Calculations on one Ag adatom on strained Cu(110) (εxx = εyy = +1.5%) with RPBE (remark: the same calculation in r2SCAN+rVV10 missed its lab check on metal adatoms) yield an atomic adsorption energy with respect to the isolated atom (negative means binding) of -2.111 eV.
With PBEsol, we obtain for a single Na atom adsorbed on monolayer 1T-PtSe2 (remark: the same calculation in r2SCAN+rVV10 missed its lab check on metal adatoms) an atomic adsorption energy with respect to the isolated atom (negative means binding) of -1.658 eV.
Calculations on a single Au adatom on bare RuAl(110) with rev-vdW-DF2 (remark: the same calculation in r2SCAN+rVV10 missed its lab check on metal adatoms) yield an atomic adsorption energy with respect to the isolated atom (negative means binding) of -3.372 eV.
With RPBE, we obtain for a Zn adatom on Al(111) (remark: the same calculation in r2SCAN+rVV10 missed its lab check on metal adatoms) an atomic adsorption energy with respect to the isolated atom (negative means binding) of -0.420 eV.
Calculations on an isolated Co adatom on Mo(110) with 25% Ag in the top layer with PBEsol (remark: the same calculation in r2SCAN+rVV10 missed its lab check on metal adatoms; functionals disagree on its spin; the added element's arrangement is assumed) yield an atomic adsorption energy with respect to the isolated atom (negative means binding) of -5.223 eV.
With RPBE, we obtain for a Pd adatom on Rh(110) (remark: the same calculation in r2SCAN+rVV10 missed its lab check on metal adatoms) an atomic adsorption energy with respect to the isolated atom (negative means binding) of -3.268 eV.